At the DFT (r2SCAN) level, the (015) facet of Mn4FeCo3 (Immm) shows a surface energy of 2.27 J/m2.

At the DFT (r2SCAN) level, the (001) facet of Hf3GeO8 (I-42m) shows a surface energy of 1.38 J/m2.

At the DFT (r2SCAN) level, the (001) facet of La3CuGe3 (Imm2) shows a surface energy of 0.62 J/m2.

At the r²SCAN+rVV10 level, the (101) facet of chalcopyrite BeSiAs2 shows a surface energy of 1.22 J/m2.

According to DFT (r2SCAN), the (100) surface of BaPdO3 (Pm-3m) has a surface energy of 0.88 J/m2.

At the DFT (r2SCAN) level, the (010) facet of Mg2CdSe3 (Cc) shows a surface energy of 0.46 J/m2.

According to DFT (r2SCAN), the (310) surface of TiMo5 (C2/m) has a surface energy of 2.91 J/m2.

According to DFT (r2SCAN), the (001) facet of Hf3SnO8 (P1) has a surface energy of 1.49 J/m2.

At the DFT (r2SCAN) level, the (121) facet of TiMo3 (Immm) shows a surface energy of 3.07 J/m2.

At the DFT (r2SCAN) level, the (10-10) surface of Zr10Ga3Sb3 (P-62m) shows a surface energy of 1.60 J/m2.

At the DFT (r2SCAN) level, the (001) facet of Hf3Rh2C2 (I4/mmm) shows a surface energy of 1.90 J/m2.

At the DFT (r2SCAN) level, the (121) facet of YFe4Si2 (Pnnm) shows a surface energy of 1.97 J/m2.

At the DFT (r2SCAN) level, the (10-1) facet of Mn3FeP4 (Pm) shows a surface energy of 1.30 J/m2.

According to DFT (r2SCAN), the (110) surface of MgZn3Se4 (I-42m) has a surface energy of 0.45 J/m2.

According to DFT (r2SCAN), the (010) facet of AlOF (Pnma) has a surface energy of 0.47 J/m2.

At the r²SCAN+rVV10 level, the (110) facet of chalcopyrite MgSiAs2 shows a surface energy of 0.85 J/m2.

At the r²SCAN+rVV10 level, the (100) facet of RaGeS3 (P2_1/c) shows a surface energy of 0.36 J/m2.

According to DFT (r2SCAN), the (111) surface of SrBi2Nb2O9 (Cmc21) has a surface energy of 0.88 J/m2.

At the DFT (r2SCAN) level, the (111) facet of Ni3FeS4 (P-43m) shows a surface energy of 0.63 J/m2.

According to DFT (r2SCAN), the (101) facet of Zn3TeSe2 (Cc) has a surface energy of 0.37 J/m2.

According to DFT (r2SCAN), the (201) facet of ZrFe4Si2 (Pnnm) has a surface energy of 2.27 J/m2.

At the DFT (r2SCAN) level, the (110) facet of luzonite Ga0.75Al0.25As shows a surface energy of 0.75 J/m2.

At the DFT (r2SCAN) level, the (100) facet of Ca3Hg2 (P4/mbm) shows a surface energy of 0.66 J/m2.

According to DFT (r2SCAN), the (210) facet of Fe13Ge3 (Pm-3m) has a surface energy of 2.02 J/m2.